First-principles data

[HSE06] β-N4Si3, vacancy–Ge complex (V_N–Ge_Si), charge 0, spin 1/2, on the N site with 3 Si at a mean 1.73 Å, about Cs symmetry, nucleus: N with 3 Si at 1.73 to 1.75 Å, 3.69 Å from the atom with the most spin, mean of 2 alike: isotropic part of the nitrogen-14 hyperfine tensor = 8.28 MHz, dipolar hyperfine coupling T of ¹⁴N (A∥ = A_iso + 2T) = 0.90 MHz, ¹⁴N quadrupole coupling constant e²qQ/h = -2.35 MHz, asymmetry of the EFG tensor = 0.25, local spin population from Voronoi analysis = 0.017 electrons, Ns↑ − Ns↓ in the atom's PAW sphere = 0.003 electrons